{"compound": "free-standing Al2O3(001) (θ parent phase, C2/m, thickness of 6 cation layers)", "system": "bare slab, lateral cell dimensions optimized, areas based on the original cut, indices in the 11.8 × 2.9 × 5.6 Å basis", "method": "r2SCAN+rVV10", "remark": "not checked against measurements; the film left that phase as it relaxed, and what it became depends on the search", "ECN of cation layer 1 from each surface, averaged over the two sides": 3.9, "ECN of cation layer 2 from each surface, averaged over the two sides": 4.7, "ECN of cation layer 3 from each surface, averaged over the two sides": 5.0}
{"compound": "α-quartz silica", "system": "Cr atom occupying a Si lattice site (Cr(Si)), charge 0, spin 1, about C2 symmetry, nucleus: O with 2 Si at 1.61 Å, 3.53 Å from the atom with the most spin, mean of 2 alike", "method": "DD-PBE0 on HSE06 geometries", "¹⁷O isotropic hyperfine coupling constant [MHz]": -0.54, "anisotropic part b of the ¹⁷O hyperfine interaction (A∥ = a_iso + 2b) [MHz]": -0.27, "¹⁷O nuclear quadrupole coupling e²Qq/h [MHz]": -5.50, "integrated spin magnetization in the atom's Voronoi volume [electrons]": 0.001}
{"compound": "titanium nitride", "space_group": "Fm-3m, #225", "system": "relaxed [111] tensile loading at a fixed hydrostatic pressure of 8 GPa, with the pressurized crystal as the stress and strain reference", "method": "DFT (r2SCAN)", "remark": "past the first instability in r2SCAN", "lateral strain ε_lat parallel to [1-10] at 20% axial extension [%]": -3.6, "lateral strain ε_lat parallel to [1-10] at 22.5% axial extension [%]": -3.8, "lateral strain ε_lat parallel to [1-10] at 25% axial extension [%]": -4.0, "lateral strain ε_lat parallel to [1-10] at 27.5% axial extension [%]": -4.2, "lateral strain ε_lat parallel to [1-10] at 30% axial extension [%]": -4.3, "lateral strain ε_lat parallel to [1-10] at 32.5% axial extension [%]": -4.4}
{"compound": "aqueous conversion of [VO2(C3H2O4)(H2O)]⁻ (distorted trigonal bipyramidal, singlet, ligand bound by 2 carboxyl O) to [VO2(C3H3O4)(OH)]⁻ (tetrahedral, singlet, ligand bound by 1 carboxyl O, protonated at carboxyl O)", "system": "balanced by liquid water; ligand, in any protonation state: malonate", "method": "PBE0-D3(BJ)/SMD//B3LYP-D4 with no outer waters", "remark": "not checked against measurements", "ΔG°(25 °C) [kJ mol⁻¹]": -5.8}
{"compound": "the reaction ZnF* + H* → Zn* + HF* on Mo(110)", "method": "optB88-vdW//rev-vdW-DF2", "remark": "the same calculation in rev-vdW-DF2 missed its lab check; probably too high; only an estimate, as no saddle converged", "E_act vs. separately adsorbed reactants [eV]": 1.64}
{"compound": "polar o-HfO2 with 18.8% of the cations replaced by Sn", "system": "zero external stress, single Hf26Sn6O64 SQS cell, concerted ferroelectric switching via tetragonal geometry", "method": "r2SCAN+rVV10", "remark": "the tetragonal structure is distorted", "mean anion displacement relative to the cations [Å]": 0.526, "path-averaged dynamical charge of the anion [e]": -1.91}
{"compound": "Al(CH3CH(CH2)CH3)2(acac)* on Al–Sc-terminated Al3Sc(111)", "system": "acac: acetylacetonate", "method": "RPBE//rev-vdW-DF2", "remark": "the same calculation in rev-vdW-DF2 missed its lab check", "ΔE_ads (negative for stable adsorption) [eV]": 0.93, "formation energy relative to Al(s), CH4(g), H2O(g) and H2(g) [eV]": 11.85}
{"compound": "cubic diamond (carbon)", "system": "pair made of an interstitial H atom and a C interstitial (H(i)–C(i)), defect charge -1, Cs point symmetry", "method": "PBEsol at r2SCAN's lattice", "bond length r(C–H) in the defect centre [Å]": 1.029}
{"compound": "gaseous TiCp(OMe)2", "system": "name: (cyclopentadienyl)dimethoxotitanium", "method": "binary-encounter-Bethe (BEB) theory on Hartree-Fock orbitals with an ωB97M-V threshold", "remark": "not checked against measurements; Hartree-Fock's electronic state may differ from DFT's", "electron-impact TICS at 50 eV [Å²]": 21.6, "electron-impact TICS at 70 eV [Å²]": 23.1, "electron-impact TICS at 100 eV [Å²]": 22.7, "electron-impact TICS at 200 eV [Å²]": 18.4, "electron-impact TICS at 500 eV [Å²]": 11.0, "electron-impact TICS at 1000 eV [Å²]": 6.73}
{"compound": "reaction 2 Ir(acac)(CO)2(g) + 11 AlH3(N(CH3)3)(g) → Ir2Al9(s) + 2 AlH2(acac)(g) + 11 N(CH3)3(g) + 4 CO(g) + 29/2 H2(g)", "system": "acac: acetylacetonate", "method": "CCSD(T) with measured sublimation enthalpies and rev-vdW-DF2's formation energy of the solid", "reaction enthalpy at 298 K [eV]": -5.42}
{"compound": "a-InGaZnO4 at a low density of 4.75 g/cm³", "system": "In atom (with a share of the trapped electrons; neighbours O at 2.13, 2.16, 2.16 and 2.20 Å; nearest metal In at 2.84 Å; 1.89 Å from the defect) at an O vacancy holding one H (charge -1; as H on metal; the missing O was bonded to 3 In; nearest metals In at 1.6 Å, In at 1.9 Å, In at 2.1 Å, Zn at 3.0 Å and Zn at 3.3 Å)", "method": "LAK on r2SCAN geometries", "remark": "such values missed their lab check, which had only other elements; a learned potential made the glass; it may ionize in a larger cell; metals trap two of the electrons, and in HSE06 such forms are almost never as stable as charge +1; the sign means little, as η is near 1", "¹¹⁵In C_Q [MHz]": -133, "EFG tensor asymmetry": 0.95}
{"compound": "SiMe2(NMe2)2 adsorbed on bare Cu(111)", "system": "associative (non-dissociative) adsorption at 1.14 nm⁻²", "method": "r2SCAN+rVV10", "surface preparation energy (distortion to the adsorption geometry) [eV]": 0.20, "adsorbate deformation energy [eV]": 0.56, "adsorbate-surface interaction energy E_int at the adsorbed geometry [eV]": -1.88, "Ec^nl contribution to E_ads [eV]": -0.85}
{"compound": "molybdenum phosphide", "space_group": "P-6m2, #187", "system": "free-standing (0001) nanofilm (thickness 1.43 nm), conduction along [1-100] at 300 K, 9 layers of atoms, each face ending in molybdenum", "method": "PBEsol + non-self-consistent spin-orbit coupling on rescaled r2SCAN geometries", "remark": "not checked against measurements", "G_ball/W (ΔEF = -0.2 eV) [G₀/nm]": 13.9, "G_ball/W (ΔEF = -0.1 eV) [G₀/nm]": 12.6, "G_ball/W (ΔEF = +0.1 eV) [G₀/nm]": 10.7, "G_ball/W (ΔEF = +0.2 eV) [G₀/nm]": 11.0}
{"compound": "R-stacked bilayer of trigonal prismatic WSe2 with the top-layer anions directly above the bottom-layer metal atoms", "system": "εxx = εyy = -4%, atomic planes listed from the bottom, A/B/C for anions and a/b/c for cations", "method": "HSE06 on r2SCAN+rVV10 geometries", "remark": "not checked against measurements", "calculated bandgap [eV]": 1.79}
{"compound": "amorphous Si3N4 with 4.3 NH2 and 4.3 NH per nm²", "system": "reaction Ru(dmbd)(CO)3 → RuC9H10O3(NH2)* (in which the surface's Si-N bond parts, with what it took from the surface in brackets; Ru(dmbd)(CO)3 = tricarbonyl(2,3-dimethylbutadiene)ruthenium) at a full inhibitor layer of acetic acid (bound by AcOH + NH2* → C2H3O2* + NH3; 4.3 per nm²), less one molecule per cell,, 1.16 nm² cell", "method": "ωB97M-V//r2SCAN+rVV10", "remark": "not checked against measurements; an unconfirmed saddle; its edge-sharing tetrahedra may be unusually reactive; one patch of a glass that a learned potential made; the slab has a lower form", "transition-state level, with the zero of energy at the separated reactants [eV]": 0.96, "reaction barrier from the adsorbed state [eV]": 1.78, "TS energy on the inhibited surface relative to that on the uninhibited surface, each at its best site [eV]": -0.11}
{"compound": "the reaction CHOH* → COH* + H* on Ir(111)", "method": "harmonic transition-state theory on rev-vdW-DF2", "remark": "this method missed its lab check on barriers", "log10 of the forward rate coefficient in s⁻¹ at 200 °C": 9.2, "log10 of the forward rate coefficient in s⁻¹ at 300 °C": 9.8, "log10 of the forward rate coefficient in s⁻¹ at 400 °C": 10.1, "log10 of the reverse reaction rate per site in s⁻¹ at unit coverages and 300 °C": 2.9}
{"compound": "gas-phase dissociative electron attachment e⁻ + ZnMe(NC4H8) → ZnMe + NC4H8⁻", "system": "ligand: pyrrolidino", "method": "PBE0-D3(BJ)//ωB97X-D3(BJ)", "remark": "not checked against measurements", "thermodynamic threshold (T = 0 K) [eV]": 2.34}
{"compound": "silicon", "system": "substitutional Sc atom (Sc(Si)), net magnetization 0 μB (q = +1), 1 μB (q = 0), metastable geometry for q = 0", "method": "DD-r2SCAN", "remark": "it has rearranged away from the named sites; such barriers missed their lab check, and real ones can be far lower", "Marcus barrier for conduction-band electron capture by the +1 charge state [eV]": 1.65, "Marcus barrier for valence-band hole capture by the 0 charge state [eV]": 0.30}
{"compound": "gas-phase dissociative ionization e⁻ + BMe(OMe)2 → BMe(OMe)⁺ + OCH3 + 2 e⁻", "method": "r2SCAN-D4//ωB97X-D3(BJ)", "remark": "not checked against measurements", "thermodynamic threshold (T = 0 K) [eV]": 11.25}
{"compound": "gas-phase reaction BCl2(Me-amd) → BCl(Me-amd) + Cl", "system": "Me-amd: N,N'-dimethylacetamidinato", "method": "a collision-limit estimate on r2SCAN-D4//PBE0-D3(BJ)", "remark": "not checked against measurements", "log₁₀ of the upper-bound high-pressure-limit rate coefficient in s⁻¹ at 200 °C": -29.4, "log₁₀ of the upper-bound high-pressure-limit rate coefficient in s⁻¹ at 300 °C": -21.2, "log₁₀ of the upper-bound high-pressure-limit rate coefficient in s⁻¹ at 400 °C": -15.5}
{"compound": "Ge(OH)2F-OSiH3 + HF2⁻ reaction (aqueous, Ge-O cleavage, SiGe oxide cluster model)", "system": "3 additional explicit water molecules, 1 M etchant, associative mechanism", "method": "ωB97M-V/C-PCM//B3LYP-D4", "remark": "this method missed its lab check", "largest free energy barrier at 25 °C measured from the reactants or any preceding minimum [kJ mol⁻¹]": 35.8, "log10 of the reaction rate per bond in 1/s from the Eyring equation at 25 °C with 1 M etchant": 6.5}
{"compound": "clean (101) face of TiO2 in the anatase structure", "system": "C atom (in C2H6N; bonded to 3 H and N; one of 2 alike) of the adsorbed product of the step Hf(NMe2)4 → Hf(NMe2)3* + NMe2*, adsorbed at an areal density of 0.86/nm²", "method": "r2SCAN ΔSCF on r2SCAN+rVV10 geometries", "remark": "not checked against measurements; the product may have lower forms", "C 1s BE shift from C attached to 3 H and one N in TDMAHf vapor [eV]": -0.48, "initial-state term of ΔEB(C 1s), referenced to C coordinated to 3 H and N in the free Hf(NMe₂)₄ molecule [eV]": 0.88, "final-state relaxation part of the C 1s chemical shift relative to C bonded to 3 H and one N in an isolated Hf(NMe2)4 molecule [eV]": -1.36}
{"compound": "aluminum arsenide", "system": "diffusion of interstitial O, path: the lowest for long-range travel, charge -2", "method": "DFT (r2SCAN)", "remark": "not checked against measurements", "migration barrier [eV]": 2.48}
{"compound": "gas-phase reaction Al(iPr-amd)(C2H5)2 → Al(C2H5)2 + iPr-amd", "system": "iPr-amd: N,N'-diisopropylacetamidinate", "method": "ωB97M-V//PBE0-D3(BJ)", "remark": "not checked against measurements", "molar reaction enthalpy at 298 K [kJ mol⁻¹]": 523.2}